Ba$_{3}$Sn$_{2}$SrTe$_{6}$ in P1, #1 by PET-MAD-S 1.6 (machine-learned potential) → Debye temperature from elastic wave velocities 168.1 K
BrClZr in R3m, #160 by r2SCAN meta-GGA → electron band mass 0.70 mₑ
(110) Ni$_{3}$Sr$_{2}$ surface in Cmce, #64, 6.7-Å-thick slab by rev-vdW-DF2 → DOS within ~0.4 eV of E$_{F}$ 1.185 states/eV per atom
AgHS in Aem2, #39, 2D sheet, 1L by PET-OMAD-S+D3(BJ) (machine-learned potential) → cleaving energy 0.51 J/m²
B2 AlIr, tungsten atom occupying an iridium lattice site, 1-in-16 replacement by MS-B86bl (remark: doubtful: a missing or small moment may come from starting with too little spin, or none) → DOS within ~0.4 eV of E$_{F}$ 0.269 states/eV per atom
(11$\bar{2}$0) CdO$_{3}$Sr$_{2}$ surface in P$\bar{3}$m1, #164, 10.6-Å-thick slab by HSE06 hybrid DFT → calculated band gap 2.84 eV
HKSe$_{3}$ in P$\bar{1}$, #2 by r2SCAN meta-GGA → electron band mass 0.32 mₑ
CaCu2GeS4 in I-42m, Se substituting for S, 1 in 16 by HSE06 hybrid DFT (remark: doubtful: it includes the strain energy of another functional's geometry) → substitution energy 0.21 eV
AlGaRb$_{2}$SSe$_{3}$ in P1, #1 by HSE06 hybrid DFT → heat of formation -1.21 eV per atom
BaPb3 in R-3m, (0001) surface, 22.9 Å film by HSE12s (remark: doubtful: it includes the strain energy of another functional's geometry) → E$_{surf}$ 0.36 J/m²
beta-LaS$_{3}$Yb, barium atom occupying a lanthanum lattice site, 1-in-6 replacement by TM → DOS within ~0.4 eV of E$_{F}$ 0.337 states/eV per atom
CuGe$_{4}$La$_{2}$Pt in Amm2, #38 by PET-MAD-S 1.6 (machine-learned potential) → lowest q = 0 optical phonon frequency ν$_{opt}$ (minus sign if imaginary) 25.58 1/cm
MgO$_{4}$V$_{2}$ in I4$_{1}$/amd, #141, sodium atom occupying a magnesium lattice site, 1-in-4 replacement by r2SCAN meta-GGA (remark: not the ground state) → substitution energy 1.82 eV
zeta′-Au$_{5}$Sn, yttrium atom occupying a tin lattice site, 1-in-4 replacement by HSE06 hybrid DFT (remark: doubtful: it includes the strain energy of another functional's geometry) → substitution energy -2.31 eV
(10$\bar{1}$0) AlAs$_{6}$In$_{5}$ surface in P31m, #157, 12.7-Å-thick slab by PET-OMat-S (machine-learned potential) → E$_{surf}$ 0.41 J/m²
ordered CdS$_{0.25}$Se$_{0.75}$ in P3m1, #156, gallium atom occupying a cadmium lattice site (site 3 of 8), 1-in-24 replacement by HSE06 hybrid DFT (remark: doubtful) → calculated largest spacing between adjacent energy levels near the Fermi level 1.027 eV, net spin magnetization integrated over the cell 0.000 μB, maximum site-projected spin moment 0.000 μB
(110) Al$_{4}$GaPt surface in I4$_{1}$/amd, #141, 10.5-Å-thick slab by TASK → E$_{vac}$ − E$_{F}$ 4.43 eV
AuTiZn$_{2}$, film, in (110) orientation,, thickness of about 9 Å, with substitution of the outermost Zn by Cd by vdW-DF2 → DOS within ~0.2 eV of E$_{F}$ 0.617 states/eV per atom
Ca2CoNiN2 in Pmmm by DFT-LDA → DOS within ~0.4 eV of E$_{F}$ 0.627 states/eV per atom
CCr$_{4}$Cu$_{2}$N in Pmm2, #25 by PET-OMat-S (machine-learned potential) → V/N 10.8 Å³ per atom
As$_{3}$PRh$_{4}$Ti$_{4}$ in P$\bar{4}$3m, #215 by HSE06 hybrid DFT → calculated band gap 1.69 eV
Mg2VO3 in Immm by r2SCAN meta-GGA → lattice parameter a 2.960 angstrom, lattice constant b 4.251 angstrom, unit cell dimension c 9.061 angstrom
(001) CaNi$_{4}$Sn$_{6}$ surface in I$\bar{4}$2m, #121, 9.4-Å-thick slab by MACE-MPA-0 (machine-learned potential) → E$_{surf}$ 0.58 J/m²
La3ScO6 in Amm2, neutral La vacancy (site 2 of 2), 30-atom cell by r²SCAN+D3(BJ)-ATM → maximum site-projected spin moment 0.591 μB